First-principles data

According to r2SCAN with HSE06 band edges, crystalline TiV in contact with zirconia, with 2 O/nm² at the interface (remark: a learned potential made the glass; doubtful) has a hole barrier of 4.161 eV.
At the a dielectric-dependent hybrid + spin-orbit coupling level, the potassium niobate/Sr0.5Pb0.5TiO3 heterojunction, strained to SrTiO3 (001) (remark: this method failed a lab check: barrier for electrons) shows an electron barrier from the first layer into the second of 0.684 eV.
According to r2SCAN+rVV10, the tin(100)–silica(0001) (quartz structure) interface (remark: this method failed a lab check: a work of adhesion's change between two substrates) has a work of separation of 0.26 J/m², a work of adhesion (at most twice the metal's surface energy) of 0.26 J/m² and a contact angle of 124 degrees. Experiment gives Sn on SiO2 a work of adhesion of 0.198 J/m² (1423 K, liquid metal, no Ti added, contact angle).
According to r2SCAN with HSE06 band edges, an Ir2Si/4H-SiC(000-1) Schottky junction (remark: this method failed its lab check) has an electron barrier of 1.44 eV and a hole barrier of 1.69 eV.
At the r2SCAN level, a ScRh3/3C-SiC(110) Schottky junction shows an interface energy of 1.17 J/m².
According to r2SCAN+rVV10, tungsten carbide (11-20) on a zinc oxide (11-20) substrate has a shortest distance across of 1.99 Å and an interface dipole of -0.51 eV.
According to r2SCAN with HSE06 band edges, GaTa in contact with hafnium oxide (remark: a learned potential made the glass; doubtful) has a hole barrier of 4.003 eV.
At the r2SCAN+rVV10 level, BaCu2S2(100) on an orthorhombic perovskite barium titanate (100) substrate shows a work of separation of 1.22 J/m², a shortest distance across of 2.40 Å and an interface dipole of -1.76 eV.
At the r2SCAN level, a MoAl5/4H-SiC(000-1) Schottky junction shows an interface energy of 1.67 J/m².
At the r2SCAN level, crystalline Zr3W in contact with alumina, with 4.5 O/nm² at the interface (remark: a learned potential made the glass) shows a work function of the parted electrode of 3.713 eV and a unrelaxed work of separation of 2.528 J/m².
According to r2SCAN+rVV10, iridium(110) on a titanium(10-11) substrate has a work of separation of 6.77 J/m², a shortest distance across of 2.39 Å and a contact potential of 0.98 eV.
According to r2SCAN+rVV10, I-42d MgGeAs2(110) on Cmcm TlI(111) has a work of separation of 0.51 J/m², a shortest distance across of 2.82 Å and an interface dipole of 0.68 eV.
According to r2SCAN+rVV10 with dielectric-dependent hybrid r2SCAN band edges, the InGaSb2(100) [zincblende (110)]/silver indium telluride (110) heterojunction (remark: not checked against measurements) has a valence offset (film less substrate) of 0.56 eV and a conduction offset (film less substrate) of -0.31 eV.
At the r2SCAN+rVV10 level, PrPt2(100) on a barium hydride chloride (001) substrate (remark: this method failed a lab check: work of separation) shows a work of separation of 0.60 J/m².
According to HSE06, the silver indium selenide (110)/silver indium sulfide (110) heterojunction, lattice match 2 (remark: not checked against measurements) has a valence offset (film less substrate) of 0.49 eV and a conduction offset (film less substrate) of -0.08 eV.
At the r2SCAN+rVV10 level, Mo(110) on TiN(001) (rock salt structure) shows a work of separation of 2.71 J/m², a work of adhesion (at most twice the metal's surface energy) of 2.71 J/m², a contact angle of 101 degrees and a spacing of 2.31 Å.